DFT results

Eu2O2S (space group P-3m1, trigonal), (11-20) slab, 7.7 Å slab; HISS; net moment 2.4 μB/atom
Fe3Ga2 (space group R-3m, rhombohedral), (10-11) slab, 4.2 Å slab; DFT-PBEsol; net moment 1.3 μB/atom